Computed values

compound  symmetry  case  functional  average volume per atom [Å³/atom]
ZrNb4C2N3  R3m  biaxially strained by +0.8% in the (0001) plane  PET-MAD-S 1.6 (machine-learned potential)  11.5